According to LAK, LaOs2Si2 (space group I4/mmm) (remark: not checked against measurements) has a ballistic conductance per area (across the (001) plane) of 0.621 ×10¹⁵ S/m², a ballistic conductance per area (across the (100) plane) of 0.384 ×10¹⁵ S/m², a ballistic conductance per area (across the (110) plane) of 0.386 ×10¹⁵ S/m², a ballistic conductance per area (across the (101) plane) of 0.432 ×10¹⁵ S/m², a ballistic conductance per area (across the (111) plane) of 0.393 ×10¹⁵ S/m² and a ballistic conductance per area (mean over all planes) of 0.472 ×10¹⁵ S/m². At the GGA-PBEsol level, Sn at the coincidence interface of Mo(110) with TiN(001) (one solute atom per 0.84 nm², matched at 12:10 surface cells, rotated by 26.2°, TiN strained by -1.9% and -4.1%) (remark: the same calculation in r2SCAN missed its lab check; an idealized interface, with no sites tried inside the TiN; the fracture surfaces are metastable) shows a Rice-Wang change in the work of separation per solute atom (negative if embrittling) (solute on the Mo fracture surface) of -2.13 eV. At the transition-state theory on r²SCAN+rVV10 level, RuO4 adsorbed on a full inhibitor layer of CF3COOH (bound by CF3COOH + NH2* → C2O2F3* + NH3; 3.4 per nm²) on a-Si3N4 with 4.3 NH2/nm² and 4.3 NH/nm² (1.16 nm² surface unit cell, gas-phase pressure of 10 Pa) (remark: not checked against measurements; one patch of a glass that a learned potential made; the slab has a lower form; with estimated vibrations) shows a log10 of the equilibrium fractional coverage by the intact molecule, ignoring reactions (250 °C) of -6.3. At the dielectric-dependent range-separated hybrid r²SCAN level, free-standing monolayer phosphorene with an Al adatom shows a highest stable charge of 1 e and a lowest stable charge of -1 e. According to r²SCAN, Ti-alloyed polar Pca2₁ Hf0.5Zr0.5O2 with Ti on 6.25% of cation sites ((111)-oriented film at -3% biaxial strain, single Hf15Zr15Ti2O64 special quasirandom structure) (remark: not checked against measurements) has a theoretical band gap (counting any defect levels) of 3.47 eV. At the harmonic transition-state theory on rev-vdW-DF2 level, dissociation of adsorbed TiI4 into adsorbed TiI3 and an adsorbed I atom on Al-terminated γ-TiAl(110) (remark: this method missed its lab check on barriers; an adsorbed state has a lower form, perhaps behind a barrier; DFT didn't follow the whole path) shows a log10 of the forward rate constant in s⁻¹ (200 °C) of 10.5, a log10 of the forward rate constant in s⁻¹ (300 °C) of 10.8 and a log10 of the forward rate constant in s⁻¹ (400 °C) of 10.9. According to RPBE ΔSCF on r²SCAN+rVV10 geometries, a surface Si atom (bonded to 4 Co and 2 Si, and to N of the adsorbate; 1.3 Å below the adsorbate-free surface's top heavy atom) beside reacted NF3 (split into N (on Co and Si) and 3 × F (on Si)) on Si-terminated bare CoSi2(111) surface (outermost trilayer Si-Co-Si) (surface concentration Γ = 0.91 nm⁻²) (remark: its lab check passed, but had no case like this; other products may be lower) has a core-level Si 2p3/2 binding energy (from the Fermi level, calibrated to one measured line) of 99.97 eV and a core-level Si 2p3/2 binding-energy shift (relative to the substrate's own line) of 0.48 eV. According to r²SCAN + harmonic transition-state theory, a near-interface O vacancy in a-Al2O3/β-Ga2O3(-201) (1.0 Å into the amorphous Al2O3 from interface 2, total charge +1, reaction: H in the O vacancy → the vacancy + H on a nearby anion) (remark: one path at one site in one model; only H's modes are counted, with one too many at the saddle; no tunnelling; not checked against measurements) has a kinetic isotope effect on the forward rate, hydrogen over deuterium (at 125 °C) of 1.0 and a kinetic isotope effect on the forward rate, hydrogen over deuterium (at 400 °C) of 1.0. According to r²SCAN+rVV10, tungsten at the hafnium position (W_Hf) in CdI2-type hafnium(IV) sulfide has a distance from the W atom to its nearest neighbour, S (charge +1) of 2.31 Å, a displacement of the W atom from the lattice site (charge +1) of 0.14 Å, a distance from the W atom to its nearest neighbour, S (charge 0) of 2.46 Å, a displacement of the W atom from the lattice site (charge 0) of 0.01 Å, a distance from the W atom to its nearest neighbour, S (charge -1) of 2.51 Å and a displacement of the W atom from the lattice site (charge -1) of 0.00 Å. At the r²SCAN+rVV10 level, an adatom of H on free-standing monolayer 2H-MoS2 (remark: such values missed their lab check) shows a transition level above valence band (+1/0) of 1.03 eV, a transition level below conduction band (+1/0) of 0.74 eV, a transition level relative to the vacuum level (+1/0) of -5.13 eV, a transition level above valence band (0/-1) of 1.83 eV, a transition level below conduction band (0/-1) of -0.06 eV and a transition level relative to the vacuum level (0/-1) of -4.33 eV. At the r²SCAN-D4/SMD//B3LYP-D4 with no outer waters level, the aqueous equilibrium [Co(HO2)2(H2O)3] + HO2⁻ ⇌ [Co(HO2)3(H2O)3]⁻ (ligand, in any protonation state: peroxide) (remark: the same calculation in ωB97M-V/SMD missed its lab check; the method's mean absolute error on like measurements is 8.8 log units) shows a log10 of the binding constant at 25 °C of 6.4. According to one-shot HSE06 on r²SCAN+rVV10 orbitals and geometries, a slab model of the orthorhombic Pca21 HfO2 (100) surface (free-standing, 12 cation layers) (polar axis along c, clean surfaces) (remark: not checked against measurements) has a surface energy (mean of both faces) of 1.54 J/m2, an energy relative to the bulk monoclinic (P21/c) phase of 273.8 meV per cation and an energy of the crystal that it was cut from relative to the bulk monoclinic (P21/c) phase of 71.9 meV per cation. According to r²SCAN+rVV10, monoclinic (P21/c) ZrO2 with La on 3.12% of the cation sites, Ga on 3.12% of the cation sites and compensating vacancies on 1.56% of the O sites (stress-free, one quasi-random Zr30LaGaO63 cell) has a monoclinic angle of 98.7 degrees and a volume per cation site of 35.21 Å³. At the scalar-relativistic LDA level, a pair of neutral Na and Hf atoms in vacuum (lowest potential curve found, separated-atom asymptote set to zero) (remark: not checked against measurements; lacks spin-orbit coupling, which matters here) shows an interaction energy (1.5 Å apart) of 12.00 eV, an interaction energy (1.6 Å apart) of 8.167 eV, an interaction energy (1.8 Å apart) of 3.928 eV, an interaction energy (2 Å apart) of 1.890 eV, an interaction energy (2.2 Å apart) of 0.788 eV and an interaction energy (2.4 Å apart) of 0.031 eV. According to RPBE//rev-vdW-DF2, the loss of one H atom from adsorbed SiH(CH3)2 to the Cu(111) surface, leaving Si(CH3)2* and H* has an activation barrier from the adsorbed reactant of 0.37 eV. At the ωB97X-D3(BJ) level, gaseous InEt(hmds)⁻ (singlet, anion of: (bis(trimethylsilyl)amido)(ethyl)indium) shows a In-C distance (center to ligand) of 2.302 Å, a In-N distance of 2.321 Å and a C-In-N angle of 91 degrees.